Computed values

Crystal; Space group; Case; Functional; Result
Sb4As3; R-3m; -; r2SCAN+rVV10; volume per atom 26.7 A^3/atom
BeGeN2; I-42d; -; r2SCAN; "shallow-donor binding energy in the hydrogenic effective-mass approximation 72.1 meV; aB* of a hydrogen-like donor 10.9 Å; effective static dielectric constant seen by a point charge 9.1"
Fe8Si; I4/mmm; -; r2SCAN; formation energy per atom -0.04 eV per atom
Zr2TlC; P63/mmc; (0001) surface; the study of adsorption in HSE06+D4 (starting from r2SCAN's structures); H adsorption energy (HSE06+D4) -1.69 eV
BeP2; C2/c; -; r2SCAN+rVV10; "elongation of the Wulff shape 1.01; equilibrium crystal shape (ECS) flatness 1.13; area fraction of the dominant facet family in the Wulff shape 42 %; ⟨γ⟩_Wulff 1.14 J/m^2; E_f of a 5 nm nanoparticle -0.253 eV per atom; particle sphericity from the Wulff construction 0.91"
Ta3Ga2N; P4_132; (110) facet; PBEsol; surface formation energy 2.01 J/m^2
In2BiAs; I-42d; -; HSE06+D3; "crystal density 6.76 g/cm3; E_hull (compound itself excluded from the hull) 54 meV per atom"
Na15Ba12HfAs16; P1; -; r2SCAN+rVV10; "crystal density 4.53 g/cm3; E_hull (compound itself excluded from the hull) 24 meV per atom; cohesive energy 3.25 eV per atom; D(EF) 0.07 per eV per atom"